DFT results

formula  space group  functional  remark  result
RuPt2AgRh4  No. 166  MACE-MPA-0 (machine-learned potential)  -  stiffness matrix element C11 238.2 GPa; stiffness matrix element C12 178.4 GPa; stiffness matrix element C13 100.0 GPa; stiffness matrix element C33 245.3 GPa; stiffness matrix element C44 -59.51 GPa
TaW2Al  Fm-3m  PET-OMat-S (machine-learned potential)  -  stiffness matrix element C11 204.6 GPa; stiffness matrix element C12 206.2 GPa; stiffness matrix element C44 112.1 GPa
Zn4NiAuGa2  P4/mmm  SevenNet-l3i5 (machine-learned potential)  doubtful: the cell is unstable against strain in DFT  stiffness matrix element C11 84.71 GPa; stiffness matrix element C12 86.56 GPa; stiffness matrix element C13 81.15 GPa; stiffness matrix element C33 188.0 GPa; stiffness matrix element C44 17.83 GPa
Li3MoO3Cl3  No. 146  PET-OMAD-S (machine-learned potential)  -  stiffness matrix element C11 13.92 GPa; stiffness matrix element C12 68.58 GPa; stiffness matrix element C13 12.31 GPa; stiffness matrix element C33 78.49 GPa; stiffness matrix element C44 -7.19 GPa
Ag5In2Sn  I4/mmm  PET-OMat-S (machine-learned potential)  -  stiffness matrix element C11 52.82 GPa; stiffness matrix element C12 62.56 GPa; stiffness matrix element C13 53.70 GPa; stiffness matrix element C33 92.43 GPa; stiffness matrix element C44 21.97 GPa
Cs2TeO3  No. 150  PET-OMAD-S (machine-learned potential)  -  stiffness matrix element C11 29.87 GPa; stiffness matrix element C12 22.11 GPa; stiffness matrix element C13 10.10 GPa; stiffness matrix element C33 26.22 GPa; stiffness matrix element C44 -2.62 GPa
Y6IrS12  R-3  MACE-MPA-0 (machine-learned potential)  -  stiffness matrix element C11 65.87 GPa; stiffness matrix element C12 53.85 GPa; stiffness matrix element C13 47.31 GPa; stiffness matrix element C33 67.73 GPa; stiffness matrix element C44 6.32 GPa
Zr2MoGe2  No. 127  MACE-MPA-0 (machine-learned potential)  -  stiffness matrix element C11 -106.5 GPa; stiffness matrix element C12 446.8 GPa; stiffness matrix element C13 81.70 GPa; stiffness matrix element C33 217.0 GPa; stiffness matrix element C44 104.5 GPa